compound; space group; system; theory; mean in-plane tensile surface stress [N/m]
orthorhombic praseodymium copper germanide PrCuGe₂ (001); Cmcm; terminated by PrCuGe₂ over PrCuGe₂; DFT (r2SCAN); 1.6
hexagonal cerium platinum boride CePt₂B (0001); P6₂22; terminated by a half-occupied layer of B over CePt₂; DFT (r2SCAN); 0.2
Ca3Bi2O; Cmcm; (010) surface, ending in Ca over Bi; r²SCAN+rVV10; 0.2
orthorhombic barium strontium oxide Ba₃SrO₄ (130); Cmmm; terminated by a half-occupied layer of Ba over O; DFT (r2SCAN); 0.6
tetragonal titanium chromium silicide Ti₄CrSi₃ (100); I4/mcm; terminated by Ti over Si; DFT (r2SCAN); 1.9
tetragonal magnesium phosphide MgP₂ (100); P4₃2₁2; terminated by P over P and Mg; DFT (r2SCAN); 0.9
Ca3Zn9Al2; Immm; (001) surface, ending in Ca over 2 Zn; DFT (r2SCAN); 1.0
TaRhGe; Pnma; (210) surface, ending in Ge over Ta; DFT (r2SCAN); 2.5
CaCrOTe2; C2/m; (20-1) surface, ending in half a plane of Cr over Te; DFT (r2SCAN); -0.4
tetragonal lanthanum copper nitride La₃CuN₃ (110); P4/mmm; terminated by La₃CuN₃ over La₃CuN₃; DFT (r2SCAN); 1.4
W3Al; Pm-3n; (110) surface, ending in half a plane of Al over W; DFT (r2SCAN); 3.8
monoclinic Ag₂TeSeS₂ (010); Cc; terminated by S over Ag; r²SCAN+rVV10; -0.1